First-principles data

| formula | space group | case | theory | displacement d$_{max}$ of the most displaced host atom [Å] |
|---|---|---|---|---|
| La$_2$Rh$_3$PtP$_4$ | C222 | neutral C interstitial, supercell of 30 atoms | r2SCAN | 0.794 |
| Ti$_3$Si$_2$ | P4/mbm | neutral O interstitial, supercell of 30 atoms | r2SCAN | 0.209 |
| Ba$_2$In$_3$Ga$_4$Sn | P-4m2 | neutral native Ga interstitial, supercell of 30 atoms | r2SCAN | 1.131 |
| PtTe2 | Pa-3 | neutral Te interstitial, 24-atom cell | r2SCAN | 2.155 |
| La$_2$Pt$_2$Pd$_4$B | I4/mmm | neutral N interstitial, supercell of 36 atoms | r2SCAN | 0.420 |
| AuInSn | Cm | neutral native Sn interstitial, supercell of 36 atoms | r2SCAN | 0.368 |
| RuIrO4 | I41md | neutral H interstitial, 24-atom cell | r2SCAN | 0.279 |
| Pb2SSe | Pmmm | neutral S interstitial, 24-atom cell | r2SCAN | 0.973 |
| ScCu2Zn10 | P-1 | neutral C interstitial, 26-atom cell | r2SCAN | 0.223 |
| VAl$_2$Cl$_8$ | C2/c | neutral He interstitial, supercell of 44 atoms | r2SCAN+D3(BJ) | 0.783 |
| In$_3$Ga$_3$As$_2$Sb$_4$ | P3m1 | neutral native In interstitial, supercell of 36 atoms | r2SCAN | 0.239 |
| Na2MgAlF7 | Imma | neutral F vacancy (next to 1 Al), 44-atom cell | r2SCAN | 0.237 |